| formula | space group | method | average QTAIM atomic volume of Nb [Å^3] | average QTAIM atomic volume of Ni [Å^3] | average QTAIM atomic volume of Ru [Å^3] | average QTAIM atomic volume of Rh [Å^3] |
|---|---|---|---|---|---|---|
| NbNiRuRh | Pmmm | r2SCAN meta-GGA | 12.0 | 11.7 | 15.5 | 15.7 |